Calculated properties

compound, space group, system, functional, result
Hf2NbGe2, P4/mbm, -, PBEsol+DMFT, largest lasting magnetic moment of any d shell in the paramagnetic regime 0.105 μB; maximum short-time (τ = 0) d-shell moment 1.736 μB; quasiparticle mass enhancement factor m*/m_b 1.063
RuI3, "P6_3/mcm, no. 193", sheared by +1.5% between the [0001] and [1-100] axes, PBEsol+DMFT, largest lasting magnetic moment of any d shell in the paramagnetic regime 0.372 μB; maximum short-time (τ = 0) d-shell moment 1.460 μB; quasiparticle mass enhancement factor m*/m_b 1.298
MnB4, "Immm, no. 71", "(100) in-plane biaxial strain of +2.4%, no out-of-plane cell relaxation", PBEsol+DMFT, largest lasting magnetic moment of any d shell in the paramagnetic regime 0.462 μB; maximum short-time (τ = 0) d-shell moment 1.817 μB; quasiparticle mass enhancement factor m*/m_b 1.942
TaMn4Al3, P4/mmm, -, PBEsol+DMFT, largest lasting magnetic moment of any d shell in the paramagnetic regime 2.578 μB; maximum short-time (τ = 0) d-shell moment 2.962 μB
MoRh8, "I4/mmm, no. 139", (001) in-plane biaxial strain of -3%, PBEsol+DMFT, largest lasting magnetic moment of any d shell in the paramagnetic regime 0.097 μB; maximum short-time (τ = 0) d-shell moment 1.771 μB; quasiparticle mass enhancement factor m*/m_b 1.188
TiIrCoCu, "F-43m, no. 216", same cell size and shape as TiIrCoAl, PBEsol+DMFT, largest lasting magnetic moment of any d shell in the paramagnetic regime 0.540 μB; maximum short-time (τ = 0) d-shell moment 1.566 μB; quasiparticle mass enhancement factor m*/m_b 1.519
TiVO4, "I4_1md, no. 109", -, PBEsol+DMFT, largest lasting magnetic moment of any d shell in the paramagnetic regime 0.753 μB; maximum short-time (τ = 0) d-shell moment 1.572 μB; quasiparticle mass enhancement factor m*/m_b 2.169
Ti2Fe2RhNiAl2, "P-4m2, no. 115", -, PBEsol+DMFT, largest lasting magnetic moment of any d shell in the paramagnetic regime 0.276 μB; maximum short-time (τ = 0) d-shell moment 1.677 μB; quasiparticle mass enhancement factor m*/m_b 1.433
Ru3Pd3Al5Sn, Cmm2, +1% biaxial strain in the (001) plane, PBEsol+DMFT, largest lasting magnetic moment of any d shell in the paramagnetic regime 0.038 μB; maximum short-time (τ = 0) d-shell moment 1.374 μB; quasiparticle mass enhancement factor m*/m_b 1.052
ZrNi4S4, "I-42m, no. 121", -, PBEsol+DMFT, largest lasting magnetic moment of any d shell in the paramagnetic regime 0.534 μB; maximum short-time (τ = 0) d-shell moment 1.058 μB; quasiparticle mass enhancement factor m*/m_b 3.035
ordered MgHf0.5Zr0.5RhGa, "P-4m2, no. 115", -, PBEsol+DMFT, largest lasting magnetic moment of any d shell in the paramagnetic regime 0.074 μB; maximum short-time (τ = 0) d-shell moment 1.177 μB; quasiparticle mass enhancement factor m*/m_b 1.054
Pb3TaTi2O9, "P-3m1, no. 164", same cell size and shape as Ba3TaTi2O9, PBEsol+DMFT, largest lasting magnetic moment of any d shell in the paramagnetic regime 0.223 μB; maximum short-time (τ = 0) d-shell moment 1.246 μB; quasiparticle mass enhancement factor m*/m_b 1.366